α-cristobalite SiO2(101) with 4.9 single silanols per nm², surface O atom (bonded to Si, and to Mg of the adsorbate; 0.3 Å below the adsorbate-free surface's top heavy atom) beside the adsorbed product of the step O-Mg(EtCp)* + O3 → O-Mg(EtCpO3)* (earlier: Mg(EtCp)2 binds at O-H and loses EtCp as EtCpH), coverage 0.61 per nm²
functional: PBEsol ΔSCF on r2SCAN+rVV10 geometries
remark: its lab check passed, but had no case like this; the product may have lower forms
core-level O 1s binding energy (from the vacuum level of the adsorbate-free surface, calibrated to one measured line): 535.82 eV
core-level O 1s binding-energy shift (relative to the substrate's own line): -2.12 eV

amorphous silicon oxycarbide with 9% C and no H (modelled as Si42C10O64), reaction Si-C + HCl → Si-Cl + H-C of one molecule with one Si-C bond, at one 1.88 Å bond picked for a low transition state, with the attacked Si bonded to 2 O and 2 C, and the leaving C to 4 Si at angles of 87°, 109° and 139° to the bond
functional: PBE0-D3(BJ) on r2SCAN+rVV10 geometries
remark: the same calculation in r2SCAN+rVV10 missed its lab check on reaction energies; the glass is a bond-switching model
reaction energy (from the free gas and the empty glass, negative if favourable): 0.85 eV

wurtzite AlN [P63mc], Ti on Al's site next to interstitial H, charge -2, spin 1, about Cs symmetry
functional: DFT-HSE06
net spin on all the Al atoms: 0.16 electrons
net spin on all the H atoms: 0.10 electrons
net spin on all the N atoms: 0.23 electrons
net spin on all the Ti atoms: 1.51 electrons

the aqueous cleavage of the Si-O bond of Si(OH)3-OC(O)CH3 (a cluster model of deposited SiO2) by water (helped by H3PO4), 3 further explicit waters, etchant at 1 mol/L, associative path
functional: LC-ωPBE-D3(BJ)/SMD//B3LYP-D4
remark: this method missed its lab check; no saddle was found, so a constrained structure stands in for it; in ωB97M-V/SMD it lies below a neighboring minimum, so is no barrier from that side
Gibbs energy of the first transition state relative to the separated reactants (Si-O forms, 25 °C): 41.3 kJ/mol